Calculations on gaseous NiF(acac) (name: (acetylacetonato)fluoronickel) with G0W0@ωB97X-D3(BJ)//ωB97X-D3(BJ) (remark: not checked against measurements) yield an ionization energy of occupied level 19, counted from the highest, degenerate levels grouped of 13.9 eV, an ionization energy of occupied level 20, counted from the highest, degenerate levels grouped of 13.9 eV, an ionization energy of occupied level 21, counted from the highest, degenerate levels grouped of 14.2 eV, an ionization energy of occupied level 22, counted from the highest, degenerate levels grouped of 14.4 eV, an ionization energy of occupied level 23, counted from the highest, degenerate levels grouped of 14.6 eV and an ionization energy of occupied level 24, counted from the highest, degenerate levels grouped of 14.7 eV. With HISS, we obtain for the F_O defect in a-In-Zn-O (In/Zn = 1/2) (remark: a learned potential made the glass; not checked against measurements; some of the neutral vacancies are shallow in r2SCAN, and may ionise in a larger cell) a standard deviation over sites of the Fermi level, counted upwards from the conduction band minimum, at which the ion takes two electrons and parts into a neutral O vacancy and a distant ion (charge +1) of 0.24 eV. Calculations on Cd incorporated on the Ga sublattice adjacent to F incorporated on the N sublattice in wurtzite GaN (P6_3mc) (charge 0, spin 1/2, about C1 symmetry, nucleus: Ga with 3 N at 1.94 to 1.96 Å, with the most spin) with r2SCAN on HSE06 geometries (remark: this charge is never the stable one) yield a ⁶⁹Ga quadrupole coupling constant of 35.3 MHz and a site spin magnetisation (Voronoi-cell integration) of 0.305 electrons. Calculations on an O vacancy with added 2 F near the interface of amorphous SiO2 on β-Ga2O3(-201) (1.0 Å into the β-Ga2O3 from interface 1) with HISS (remark: one site in one model; not checked against measurements) yield a passivation reaction energy (negative if exothermic) exchanging atoms with F2 molecules (Fermi level at mid-gap of β-Ga2O3) of -7.64 eV and a passivation reaction energy (negative if exothermic) from 2 HF, releasing H2 (Fermi level at mid-gap of β-Ga2O3) of -1.56 eV. With r2SCAN ΔSCF on HSE06 geometries, we obtain for a Si atom (bonded to 1 O at 1.62 Å, 1 N at 1.75 Å and 2 Si at 2.30 to 2.39 Å; 1.8 Å from the defect's centre; 0.8 Å into the Si0.75Ge0.25 from the interface) at an N dangling bond (backed by two Si) (charge 0; spin moment 1 μB; 0.2 Å into the Si0.75Ge0.25 from the interface) in a stack of nitrided SiO2 on Si0.75Ge0.25(110) strained to Si (remark: atoms' shifts narrowly missed their lab check; one small model of the interface; the mean of any spin-split line; the defect has rebonded away from its first site; the frozen core made Si's shifts 12% too large in test molecules) a Si 2p core-level shift (CLS) from the mean binding energy inside the Si0.75Ge0.25 in the absence of the defect of 1.36 eV. Calculations on a C atom (bonded to 3 H and N; one of 6 alike) of intact adsorbed Al(NMe2)3 on α-Al2O3 (0001) (hydroxylated, bridging OH: 15.3 nm⁻²) (0.73 nm⁻² coverage) with r2SCAN on r2SCAN+rVV10 geometries yield a ground-state partial charge on C from Bader analysis of 0.42 e, a C Bader charge (core-hole state, incl. hole charge) of -0.76 e, an adsorbate Bader electron gain in the core-hole state (overstates charge transfer) of 0.08 and a range of initial-state C 1s core-level shifts among like atoms (max − min) of 0.42 eV. Calculations on the reactant complex of the gas-phase insertion Ni(tmeda)Cl2 + SiCl2 → Ni(SiCl3)(tmeda)Cl (triplet; tmeda: tetramethylethylenediamine) with PW6B95-D3(BJ)//ωB97X-D3(BJ) (remark: not checked against measurements) yield an enthalpy minus the summed enthalpies of the isolated reactants, all at 298 K of -99.5 kJ/mol. With r²SCAN, we obtain for Se incorporated on the O sublattice in rhombohedral YOF a N_unpaired (q = -3) of 1, a N_unpaired (q = -4) of 0.0, a m_loc(Se), q = -1, PAW-sphere projection of 0.00 μ_B and a m_loc(Se), q = -3, PAW-sphere projection of 0.00 μ_B. Calculations on gaseous ZnCl(OSiH3) (name: chloro(siloxo)zinc) with G0W0@ωB97X-D3(BJ)//ωB97X-D3(BJ) (remark: not checked against measurements) yield an ionization energy of occupied level 2, counted from the highest, degenerate levels grouped of 12.1 eV, an ionization energy of occupied level 3, counted from the highest, degenerate levels grouped of 13.5 eV, an ionization energy of occupied level 4, counted from the highest, degenerate levels grouped of 13.5 eV, an ionization energy of occupied level 5, counted from the highest, degenerate levels grouped of 13.5 eV, an ionization energy of occupied level 6, counted from the highest, degenerate levels grouped of 14.5 eV and an ionization energy of occupied level 7, counted from the highest, degenerate levels grouped of 17.5 eV. Calculations on Ni on Zr's site in monoclinic ZrO2 (P21/c) (net spin 2 μB at charge 0 and 1 μB at charge -1) with HISS (remark: the same atoms are lower as another defect; a lower electronic state was found; the host also self-traps holes; from an extrapolated curve; such barriers missed their lab check, and real ones can be far lower) yield a classical hole-capture energy barrier from the crossing of the configuration-coordinate curves, initial charge -1 of 0.00 eV. With r²SCAN, we obtain for non-polar orthorhombic (Pbcn) HfO2 with La on 6.25% of the cation sites and compensating vacancies on 1.56% of the O sites (clamped to the polar phase's (001) plane at -2% biaxial strain, in its own lowest orientation, one quasi-random Hf30La2O63 cell) (remark: not checked against measurements) a pseudocubic lattice parameter, shortest axis of 4.956 Å, an intermediate axis length of the pseudocubic unit cell of 5.175 Å and a longest pseudocubic lattice parameter of 5.751 Å. Calculations on Ag-for-Zr substitution in amorphous ZrB2 (mean value over the sites sampled) with r²SCAN (remark: not checked against measurements; a learned potential made the glass; some hops differ from the host atom's; sites were chosen for an easy hop of the host's atom) yield a dopant–vacancy pair binding energy, adjacent Zr vacancy, positive if attractive of 0.33 eV. Calculations on SiBrCl* → SiCl* + Br* on Si-terminated ZrSi2(021) (c < a < b) with r2SCAN+rVV10//rev-vdW-DF2 (remark: the same calculation in rev-vdW-DF2 missed its lab check) yield an E_a from the adsorbed reactant of 0.36 eV. With HSE06 on r2SCAN geometries, we obtain for the B primary knock-on atom (PKA) in BN (F-43m) (184-atom simulation box at 0 K, one trajectory at recoil energy 35.7 eV, 4 bonded N neighbours, knock-on direction tilted approx. 3° from [100] and 53° from the direction towards one of them, B atom 3.6 Å forward along the recoil axis and 0.2 Å off it) (remark: not checked against measurements) a stored energy of the relaxed damage of 15.81 eV. With rev-vdW-DF2//r2SCAN+rVV10, we obtain for the reaction OH* → O* + H* (ligand's decomposition on a metal; following H2O → OH* + H) on Co(0001) clean surface (0.84 nm² surface cell) (remark: not checked against measurements) a ΔE_rxn of -0.14 eV. Calculations on the etch step (*Ge)GeH2(OH) + HF(g) + H2O(g) → *GeH + GeH2F(OH)(g) + H2O(g) (HF breaking the last Ge-Ge back bond, with H2O as the proton's relay) on Ge(111) with a single hydrogen atom chemisorbed on each first-layer germanium atom (1.25 nm² surface cell) with transition-state theory on rev-vdW-DF2//r2SCAN+rVV10 (remark: r2SCAN+rVV10 missed its lab check on barriers) yield a decadic logarithm of the barrier-crossing rate constant in s⁻¹ from the adsorbed state at 25 °C of -12.6, a decadic logarithm of the barrier-crossing rate constant in s⁻¹ from the adsorbed state at 250 °C of -2.2 and a decadic logarithm of the barrier-crossing rate constant in s⁻¹ from the adsorbed state at 600 °C of 3.3.